DFT results

At the DD-r²SCAN + one-dimensional multiphonon theory with HSE06 coupling level, a Mo interstitial defect in monoclinic HfO2 in P21/c, No. 14 (overall spin moment 1 μB when the defect charge is +1, 0 μB when it is 0) (remark: the spin is unsure; other routes probably dominate; such values missed their lab check badly, and real capture can be far faster) shows an electron trapping cross-section at 300 K, direct multiphonon mechanism, trap charge +1 before capture of 2e-16 cm².

According to HSE06 + one-dimensional multiphonon theory, a Ca-for-Si substitution in 4H-SiC (Si(k) site, total magnetization 1 μ_B (q = -1) and 0 μ_B (q = -2)) (remark: other routes probably dominate; such values missed their lab check badly, and real capture can be far faster) has an electron trapping cross-section at 300 K, direct multiphonon mechanism, trap charge -1 before capture of 2.6e-22 cm², an electron trapping cross-section at 150 K, direct multiphonon mechanism, trap charge -1 before capture of 2.7e-23 cm², an electron trapping cross-section at 450 K, direct multiphonon mechanism, trap charge -1 before capture of 1.6e-21 cm², an electron capture coefficient Cn at 300 K by direct multiphonon capture, initial charge state -1 of 5.1e-15 cm³/s and an activation energy of the electron capture cross-section near 300 K, charge state -1 of 0.10 eV.

At the HISS + one-dimensional multiphonon theory with HSE06 coupling level, a Si-for-N substitution in wurtzite GaN (overall spin moment 2 μB when the defect charge is +1, 1 μB when it is 0) (remark: one charge is never the lowest (negative U); the same atoms are lower as another defect; the carrier changes its orbital on the way; from an extrapolated curve; such values missed their lab check badly, and real capture can be far faster) shows a hole-capture cross section of the 0 charge state at 300 K, direct multiphonon process of 3e-18 cm².